crystal  case  functional  remark  result
amorphous Si3N4 with 4.3 NH2 and 4.3 NH per nm²  reaction RuCpEt(CO)2 → RuC9H10O2* (in which the surface's Si-N bond parts; RuCpEt(CO)2 = dicarbonyl(cyclopentadienyl)(ethyl)ruthenium) at a full inhibitor layer of acetic acid (bound by AcOH + NH2* → C2H3O2* + NH3; 4.3 per nm²), less one molecule per cell,, 1.16 nm² cell  rev-vdW-DF2//r2SCAN+rVV10  not checked against measurements; its edge-sharing tetrahedra may be unusually reactive; one patch of a glass that a learned potential made; the slab has a lower form  energy of the transition state with respect to the separated reactants 0.73 eV; activation barrier from the adsorbed state 1.45 eV; TS energy on the inhibited surface relative to that on the uninhibited surface, each at its best site 0.34 eV; reaction energy to the adsorbed products, relative to the separated reactants -0.59 eV
loss of CO from RhCl(CO)$_2$ to give RhCl(CO) in the gas phase  -  B2GP-PLYP-D3(BJ)//ωB97X-D3(BJ)  not checked against measurements; a ground state's spin is unsure  bond dissociation energy at 0 K 2.10 eV
Ge(111) with an adlayer of H  band of the scissor of AsH2 bonded to Ge (one mode per cell) at the reacting site after the step AsH3(g) + H* → AsH2* + H2(g) (at a surface Ge atom), lateral cell size 1.2 nm²  r2SCAN+rVV10  not checked against measurements; this method's intensities are noisy on Si and Ge, and weak ones by twofold or more; the product may have lower forms  infrared band strength per cell for out-of-plane polarisation 1.9 km/mol
amorphous InGaZnO4 (cooled at 3 K/ps)  Ga atom (bonded to 5 O; to 4 O without the defect; 2.34 Å from the defect) at interstitial H (charge +1; as a hydroxyl; nearest metals Ga at 2.3 Å, Ga at 2.7 Å, In at 2.8 Å, Zn at 2.9 Å and In at 3.0 Å)  r2SCAN meta-GGA  such values missed their lab check; a learned potential made the glass; includes a lasting rearrangement of the glass  ⁷¹Ga QCC (C_Q) -16.5 MHz; η (EFG) 0.57